Formula	Space group	Case	Theory	Result
orthorhombic perovskite PbZrO$_{3}$	Pbam	Cr$_{Pb}$, site 4g, CN = 4 (O), d$_{avg}$ = 2.50 Å	DFT-r2SCAN	r$_{min}$(Cr–O), charge state q = 0 1.97 Å; off-center distance of the Cr dopant, charge state 0 1.21 Å; r$_{min}$(Cr–O), charge state q = -2 1.99 Å; off-center distance of the Cr dopant, charge state -2 1.43 Å
Aurivillius-phase SrBi2Ta2O9	Cmc21	interstitial Cr	DFT-HSE06	r$_{min}$(Cr–O), charge state q = +6 1.61 Å; r$_{min}$(Cr–O), charge state q = +5 1.61 Å; r$_{min}$(Cr–O), charge state q = +4 1.72 Å; r$_{min}$(Cr–O), charge state q = +3 1.87 Å; r$_{min}$(Cr–O), charge state q = +2 1.93 Å; r$_{min}$(Cr–O), charge state q = +1 1.95 Å
B-Nb$_{2}$O$_{5}$	-	Cr$_{i}$	DFT-HSE06	r$_{min}$(Cr–O), charge state q = 0 1.96 Å
Pb2ZrTiO6	R3m	Cr on Pb's site, on the 3a site with 9 O neighbours at a mean 2.77 Å	DFT-HSE06	r$_{min}$(Cr–O), charge state q = +3 1.52 Å; off-center distance of the Cr dopant, charge state +3 1.04 Å; r$_{min}$(Cr–O), charge state q = +1 1.85 Å; off-center distance of the Cr dopant, charge state +1 0.87 Å; r$_{min}$(Cr–O), charge state q = 0 1.99 Å; off-center distance of the Cr dopant, charge state 0 1.30 Å